First-principles data

Task: estimate the LAK result for FeNi5As (P4/mmm).
Answer: density of states within about 0.2 eV of the Fermi level 0.513 states/eV per atom, spin polarisation near the Fermi level -35.59 % and largest spin moment on one atom 3.394 μB

Task: estimate the r2SCAN result for BaPbSn2O6 (Pmm2, No. 25).
Answer: longest distance from Pb to its first shell of neighbours 2.591 Å

Q: What does HSE12s give for yttrium scandate (Pnma, No. 62) (-1% uniaxial strain along [001])?
A: The calculated smallest direct gap is 6.800 eV and the median energy of the optical transitions is 10.76 eV.

Q: What does PBEsol give for tungsten(VI) oxide (R-3c, No. 167) (on the lattice of TeO3)?
A: The elastic constant C44 is 93.56 GPa, the Poisson's ratio (Hill average) is 0.102, the longitudinal speed of sound in a polycrystal is 4.820 km/s, the transverse speed of sound in a polycrystal is 3.210 km/s and the elastic Debye temperature is 460.4 K.
When unstrained WO3 (phase not stated) is measured, the Debye temperature is 380 K (1 to 55 K, calorimetric, heat capacity).